{"compound": "hexagonal LaPt4Cu (21-30)", "space_group": "P-6m2, no. 187", "method": "r2SCAN", "surface energy [J/m^2]": 1.69}
{"compound": "MgBeS2", "space_group": "I-42d", "method": "r2SCAN", "clamped-ion permittivity ε_∞ computed with the r2SCAN functional": 4.37}